Computed values

compound & case & method & shortest C_ads–Mo_surf bond distance [Å] & minimum H-bond length, adsorbate N-H···O (H···acceptor distance) [Å] & largest adsorption-induced change in C-C bond length [Å] & largest C-N bond length change upon adsorption [Å] \\
\hline
pyrrole adsorbed on Mo(110), with half a layer of O in threefold hollows (2×1) & coverage 0.89 per nm², intact & r2SCAN+rVV10 & 2.78 & 2.22 & 0.027 & 0.014 \\